Simulation summary

PBEsol run on orthorhombic ordered ScZn0.5Cd0.5Sn in Amm2 finished: ρ = 6.801 g/cm3, average nearest-neighbor distance = 2.853 angstrom, mean bond length at the Zn site for 3-fold coordination = 2.716 angstrom, mean bond length at the Cd site for 3-fold coordination = 2.716 angstrom
PBEsol run on Ga4Se2TeS3 in P1 finished: compression modulus = 32 GPa
PET-MAD-S 1.6+D3(BJ) (machine-learned potential) run on tetragonal ordered Cs0.5Rb0.5CdP in P4mm, -0.8% equibiaxial strain in (001) finished: min. optical phonon freq. at Γ (imag. as negative) = 66.62 cm^-1
r2SCAN run on rhombohedral Nb3Mo3SnGe in R3 finished: ρ(300 K) = 57.7 micro-ohm cm
r2SCAN run on rhombohedral YGa3N4 in R3m finished: atomic volume = 12.9 Å³/atom
rMS-RPBEl run on tetragonal Au2AgIn2Sn in P-4m2, -2.25% biaxial (001) strain at constant perpendicular cell length finished: N(E) within ~0.2 eV of EF = 0.344 states/eV per atom, avg. in-plane stress (+ = tension) = -3.845 GPa
PBEsol+SOC run on BaCu2As2 in P4/mmm finished: calculated E_gap = 0.00 eV
r2SCAN run on trigonal AcCuSeO6 in P312 (remark: doubtful) finished: direction-averaged hole mass mh (harmonic mean) = 5.419 m0
r2SCAN run on tetragonal CeSnO4 in P4/nmm, superlattice with a 2 + 2 repeat finished: atomic volume = 12.2 Å³/atom
r2SCAN run on rhombohedral Ba2AuO2Cl in R-3m, +2% equibiaxial strain in (11-20) finished: low-frequency dielectric constant = 9.0
MACE-MPA-0 (machine-learned potential) run on hexagonal Hf3TaN4 in P-6m2 finished: E_f = -1.62 eV atom⁻¹
PBEsol run on trigonal Ru2W3CN4 in P3m1 finished: N(E) within ~0.2 eV of EF = 0.580 states/eV per atom, spin polarization P close to the Fermi level = 2.95 %, maximum local spin moment = 0.227 μB
LDA+U run on trigonal W2CrSe4Te2 in P3m1, -1.2% strain applied along the [0001] axis (remark: not the ground state; doubtful) finished: atomic volume = 21.1 Å³/atom
PBEsol run on tetragonal CdCaTe2 in P4/mmm finished: E_f = -0.91 eV atom⁻¹
TASK run on trigonal LiYSe2 in P-3m1 finished: me* = 0.61 m0
r2SCAN run on cubic ordered Hg0.25Cd0.75Se in P-43m, with the lattice vectors of HgZn3Se4 (remark: without LO-TO splitting) finished: top zone-centre optical mode = 249 cm^-1